formula & system & theory & remark & result \\
\hline
β-Si3N4(0001) (NH2: 6.0/nm², NH: 6.0/nm²) & reaction N-SiH2Cl* + NH2 → N-SiHCl* + NH3 (hydrogen abstraction by a radical; following N-H* + SiH2Cl2 → N-SiH2Cl* + HCl; the grafted Si is bonded to one NH of the surface), lateral cell size 1.50 nm² & transition-state theory on HSE06-D3(BJ)//r2SCAN+rVV10 with a ωB97M-V cluster correction & not checked against measurements & log10 reaction rate (s⁻¹ per free site, from the gas, 1 Torr, 100 °C) 2.4; log10 reaction rate (s⁻¹ per free site, from the gas, 1 Torr, 200 °C) 2.6; log10 reaction rate (s⁻¹ per free site, from the gas, 1 Torr, 300 °C) 2.8; log10 reaction rate (s⁻¹ per free site, from the gas, 1 Torr, 400 °C) 2.9; log10(kf/s⁻¹) at 100 °C starting from the adsorbed pre-reaction complex 9.1; log10(kf/s⁻¹) at 200 °C starting from the adsorbed pre-reaction complex 9.7 \\
Si-C cleavage by F⁻(aq) in Si(CH2SiH3)F2-CH2SiH3 (cluster model for SiC or SiCO) & 3 additional explicit H₂O, etchant at 1 mol L⁻¹, associative reaction path & ωB97M-V/SMD//B3LYP-D4 & this method missed its lab check; B3LYP-D4 and ωB97M-V disagree, so the saddle may be misplaced & largest free energy barrier at 25 °C measured from the reactants or any preceding minimum 158.7 kJ/mol; log10 k (Eyring, per bond, k in s⁻¹, 25 °C, 1 M etchant) -15.0; log10 of the dilute-limit bimolecular TST rate constant per bond in M⁻¹ s⁻¹ at 25 °C -15.0 \\
Tl-doped β-Ga2O3 (C2/m, 8.33% of Ga sites substituted, 3.2×10²¹ cm⁻³) & ordered neutral dopants, site CN = 6 (O neighbors), undoped-host lattice (r2SCAN), site sym. m, w/o SOC & HSE06 on r2SCAN geometries & this method missed its lab check & computed bandgap shift upon doping, measured between the host-like band edges -0.326 eV \\
a-InZnO (In:Zn = 1:2) & In atom (bonded to 5 O; to 6 O without the defect; 3.33 Å from the defect) at interstitial H (charge -1; as H on metal; nearest metals Zn at 1.6 Å, Zn at 1.8 Å, Zn at 2.3 Å, Zn at 3.1 Å and In at 3.3 Å) & r²SCAN & not checked against measurements; a learned potential made the glass; usually not the lowest form at this charge; includes a lasting rearrangement of the glass; without the cell's charged background, about 0.2 eV higher per unit of positive charge; with the core hole its sign may differ & initial-state In 1s core-level binding energy shift relative to the In average in the defect-free film -0.10 eV; initial-state indium 1s core-electron binding energy minus that of the same atom without the defect 0.04 eV \\